Q: What does r2SCAN give for an O atom (bonded to 2 In and 2 Zn; 2.96 Å from the defect) at an O vacancy holding one H (charge +1; as H on metal; the missing O was bonded to 1 In and 3 Zn; nearest metals Zn at 1.7 Å, Zn at 2.0 Å, Zn at 2.3 Å, In at 2.8 Å and In at 3.1 Å) in a-InZnO (In:Zn = 1:2) (remark: not checked against measurements; a learned potential made the glass; includes a lasting rearrangement of the glass; without the cell's charged background, about 0.2 eV higher per unit of positive charge; with the core hole its sign may differ)?
A: The initial-state O 1s binding energy relative to the average for oxygen in the defect-free film is 0.07 eV and the O 1s binding energy shift in the initial-state approximation, relative to the same atom without the defect is 0.13 eV.